compound & case & method & remark & solution energy (taking up bixbyite Dy2O3 and giving off monoclinic HfO2) [eV per Dy] \\
\hline
a free-standing (100) film of 6 cation layers cut from polar orthorhombic (Pca21) Hf0.5Zr0.5O2 & polar axis c, Hf and Zr in alternate planes, 1×2 cell, bare, doped with 2 Dy for Hf and 1 O vacancy per 51 Å² cell, dopants in the middle layers & r2SCAN on r2SCAN+rVV10 geometries & not checked against measurements; the doped film is only metastable; includes a rearrangement of a face & 0.599 \\